Computed values

* orthorhombic AlSi₃Ti₂ in Amm2: DFT (PBEsol) electrical resistivity anisotropy ratio (max/min) 2.56, phonon-limited resistivity along the most conductive direction at 300 K 13.09 uOhm cm, line resistivity at 8 nm linewidth and 300 K (square cross-section) 29.4 uOhm cm
* rhombohedral ordered LiGeBr₁.₅Cl₁.₅ in R3: r2SCAN meta-GGA ΔH_f -1.19 eV atom⁻¹
* tetragonal Cl₅H₄N in I-42m: HSE06 hybrid DFT calculated min. direct gap 3.75 eV
* BiNbSe2 in P-6m2: r2SCAN+rVV10 ΔH_f -0.75 eV atom⁻¹
* trigonal LiMnNaSe₂ in P3m1: r2SCAN meta-GGA net spin moment 0.00 μ_B/atom
* monoclinic C₃Mo₂Tb₂ in C2/m: PBEsol+Gutzwiller (remark: 4f moments left out) ratio of the Gutzwiller effective mass to the band mass 1.02, electronic specific heat coefficient per formula unit (Gutzwiller approximation) 3.8 mJ/(mol K²), single-component local moment m_rms of the most magnetic site within the Gutzwiller approximation (GA) 1.70 μB
* tetragonal Al₂HfZn in P4/mmm: r2SCAN meta-GGA calculated E_gap 0.00 eV
* rhombohedral GaF₃ (gallium fluoride) in R-3c: HSE06, on the structure from r2SCAN, of the electrons alone n (HSE06) 1.470, birefringence at the HSE06 level 0.008; vs expt.: refractive index = 1.457 (at 589 nm, only one index listed)